Computed values

We ran r²SCAN with HSE06 band edges + a polaron self-interaction correction on N on O's site in WO3 [P21/c] (on the 4e site with 2 W neighbours at a mean 1.97 Å) (remark: the host's gap is unsure; this method missed its lab check) and found that its transition level above valence band (+4/-1) is 1.87 eV and its transition level below conduction band (+4/-1) is 1.23 eV.